Within HSE06 on r²SCAN+rVV10 geometries, a free-standing (011) film of 8 cation layers cut from polar orthorhombic (Pca21) Hf0.5Zr0.5O2 (polar axis c, Hf and Zr in alternate planes, with 2 × (OH⁻ added on the positive face and H⁺ added on the negative face) per 37 Å² cell) (remark: not checked against measurements; sensitive to the arrangement of H; the k-mesh can miss a band edge) is found to have an electron affinity of the P+ face measured from the bulk E_C of 1.04 eV and an electron affinity χ of the negatively poled surface, referenced to the bulk conduction band minimum of 0.13 eV.